| crystal | symmetry | system | theory | result |
|---|---|---|---|---|
| RuPtCuSi | F-43m | 99Ru Mössbauer spectrum | r2SCAN | Ru IS vs. Ru metal -0.60 mm/s; Ru quadrupole coupling constant 0.00 mm/s |
| orthorhombic Ru2AuAl3 | #65 | 99Ru Mössbauer spectrum | r2SCAN | Ru IS vs. Ru metal -0.53 mm/s; Ru quadrupole coupling constant 0.04 mm/s; electric field gradient (EFG) Vzz at ruthenium nuclei 0.51 ×10²¹ V/m²; (Vxx − Vyy)/Vzz at the Ru site 0.56 |
| tetragonal GdNpRu2 | #123 | 99Ru Mössbauer spectrum | r2SCAN | Ru IS vs. Ru metal -0.09 mm/s; Ru quadrupole coupling constant 0.04 mm/s; electric field gradient (EFG) Vzz at ruthenium nuclei 0.54 ×10²¹ V/m²; (Vxx − Vyy)/Vzz at the Ru site 0.00 |
| tetragonal SrRuP | #129 | 99Ru Mössbauer spectrum | r²SCAN+rVV10 | Ru IS vs. Ru metal -0.38 mm/s; Ru quadrupole coupling constant 0.38 mm/s; electric field gradient (EFG) Vzz at ruthenium nuclei 4.95 ×10²¹ V/m²; (Vxx − Vyy)/Vzz at the Ru site 0.00 |
| tetragonal Co2RuGaC | #123 | 99Ru Mössbauer spectrum | r2SCAN | Ru IS vs. Ru metal -0.46 mm/s; Ru quadrupole coupling constant -0.72 mm/s; electric field gradient (EFG) Vzz at ruthenium nuclei -9.27 ×10²¹ V/m²; (Vxx − Vyy)/Vzz at the Ru site 0.00 |
| cubic LaYRuCu | #216 | 99Ru Mössbauer spectrum | r2SCAN | Ru IS vs. Ru metal 0.13 mm/s; Ru quadrupole coupling constant 0.00 mm/s |
| tetragonal Li2RuO4 | #91 | 99Ru Mössbauer spectrum | r2SCAN | Ru IS vs. Ru metal 0.34 mm/s; Ru quadrupole coupling constant -0.70 mm/s; electric field gradient (EFG) Vzz at ruthenium nuclei -9.06 ×10²¹ V/m²; (Vxx − Vyy)/Vzz at the Ru site 0.46 |
| SrBiCoRuO6 | Pc | 99Ru Mössbauer spectrum | r2SCAN | Ru IS vs. Ru metal -0.03 mm/s; Ru quadrupole coupling constant 0.09 mm/s; electric field gradient (EFG) Vzz at ruthenium nuclei 1.19 ×10²¹ V/m²; (Vxx − Vyy)/Vzz at the Ru site 0.92 |
| triclinic C16H22ORu | #2 | 99Ru Mössbauer spectrum | r²SCAN+rVV10 | Ru IS vs. Ru metal -0.33 mm/s; Ru quadrupole coupling constant -0.76 mm/s; electric field gradient (EFG) Vzz at ruthenium nuclei -9.81 ×10²¹ V/m²; (Vxx − Vyy)/Vzz at the Ru site 0.77 |
| cubic Ru2HfGe | #225 | 99Ru Mössbauer spectrum | r2SCAN | Ru IS vs. Ru metal -0.56 mm/s; Ru quadrupole coupling constant 0.00 mm/s |
| tetragonal V5WRu2 | #139 | 99Ru Mössbauer spectrum | r2SCAN | Ru IS vs. Ru metal 0.10 mm/s; Ru quadrupole coupling constant -0.31 mm/s; electric field gradient (EFG) Vzz at ruthenium nuclei -4.03 ×10²¹ V/m²; (Vxx − Vyy)/Vzz at the Ru site 0.00 |
| Ru2HfAl | Fm-3m | 99Ru Mössbauer spectrum | r2SCAN | Ru IS vs. Ru metal -0.32 mm/s; Ru quadrupole coupling constant 0.00 mm/s |
| FeRuP | P4/nmm | 99Ru Mössbauer spectrum | r2SCAN | Ru IS vs. Ru metal -0.67 mm/s; Ru quadrupole coupling constant -0.12 mm/s; electric field gradient (EFG) Vzz at ruthenium nuclei -1.57 ×10²¹ V/m²; (Vxx − Vyy)/Vzz at the Ru site 0.00 |
| monoclinic AgRuF5 | #15 | 99Ru Mössbauer spectrum | r2SCAN | Ru IS vs. Ru metal -0.42 mm/s; Ru quadrupole coupling constant -1.12 mm/s; electric field gradient (EFG) Vzz at ruthenium nuclei -14.5 ×10²¹ V/m²; (Vxx − Vyy)/Vzz at the Ru site 0.61 |
| tetragonal SrRuIrGa2 | #119 | 99Ru Mössbauer spectrum | r2SCAN | Ru IS vs. Ru metal -0.46 mm/s; Ru quadrupole coupling constant 0.32 mm/s; electric field gradient (EFG) Vzz at ruthenium nuclei 4.08 ×10²¹ V/m²; (Vxx − Vyy)/Vzz at the Ru site 0.00 |
| orthorhombic Ti2RuPt5 | #55 | 99Ru Mössbauer spectrum | r2SCAN | Ru IS vs. Ru metal -0.24 mm/s; Ru quadrupole coupling constant -0.26 mm/s; electric field gradient (EFG) Vzz at ruthenium nuclei -3.35 ×10²¹ V/m²; (Vxx − Vyy)/Vzz at the Ru site 0.10 |
| monoclinic Sr6Ni2RuO12 | #12 | 99Ru Mössbauer spectrum | r2SCAN | Ru IS vs. Ru metal 0.13 mm/s; Ru quadrupole coupling constant -0.33 mm/s; electric field gradient (EFG) Vzz at ruthenium nuclei -4.21 ×10²¹ V/m²; (Vxx − Vyy)/Vzz at the Ru site 0.08 |
| orthorhombic Y3Co3Ru | #63 | 99Ru Mössbauer spectrum | r2SCAN | Ru IS vs. Ru metal 0.08 mm/s; Ru quadrupole coupling constant -0.55 mm/s; electric field gradient (EFG) Vzz at ruthenium nuclei -7.12 ×10²¹ V/m²; (Vxx − Vyy)/Vzz at the Ru site 0.29 |
| LaMgRu | Cmce | 99Ru Mössbauer spectrum | r2SCAN | Ru IS vs. Ru metal -0.37 mm/s; Ru quadrupole coupling constant 1.18 mm/s; electric field gradient (EFG) Vzz at ruthenium nuclei 15.2 ×10²¹ V/m²; (Vxx − Vyy)/Vzz at the Ru site 0.34 |
| orthorhombic Sr4RuNbO8 | #65 | 99Ru Mössbauer spectrum | r2SCAN | Ru IS vs. Ru metal -0.50 mm/s; Ru quadrupole coupling constant -1.35 mm/s; electric field gradient (EFG) Vzz at ruthenium nuclei -17.5 ×10²¹ V/m²; (Vxx − Vyy)/Vzz at the Ru site 0.22 |
| orthorhombic TaFeRuPt | #47 | 99Ru Mössbauer spectrum | r2SCAN | Ru IS vs. Ru metal -0.15 mm/s; Ru quadrupole coupling constant -0.35 mm/s; electric field gradient (EFG) Vzz at ruthenium nuclei -4.47 ×10²¹ V/m²; (Vxx − Vyy)/Vzz at the Ru site 0.94 |
| Ca2Ru2CAs2 | C2/m | 99Ru Mössbauer spectrum | r2SCAN | Ru IS vs. Ru metal -0.22 mm/s; Ru quadrupole coupling constant 0.24 mm/s; electric field gradient (EFG) Vzz at ruthenium nuclei 3.05 ×10²¹ V/m²; (Vxx − Vyy)/Vzz at the Ru site 0.78 |
| monoclinic Ru2Rh4Pt3 | #12 | 99Ru Mössbauer spectrum | r2SCAN | Ru IS vs. Ru metal -0.14 mm/s; Ru quadrupole coupling constant 0.09 mm/s; electric field gradient (EFG) Vzz at ruthenium nuclei 1.21 ×10²¹ V/m²; (Vxx − Vyy)/Vzz at the Ru site 0.51 |
| La4RuIr | Cmmm | 99Ru Mössbauer spectrum | r2SCAN | Ru IS vs. Ru metal 0.40 mm/s; Ru quadrupole coupling constant -0.24 mm/s; electric field gradient (EFG) Vzz at ruthenium nuclei -3.14 ×10²¹ V/m²; (Vxx − Vyy)/Vzz at the Ru site 0.70 |